{"formula": "YbCuAl2", "sg": "C2/m, #12", "case": "neutral Cu vacancy (site 2 of 2), 36-atom cell", "xc": "hybrid DFT (HSE06)", "density of states within about 0.4 eV of the Fermi level [states/eV per atom]": 0.365}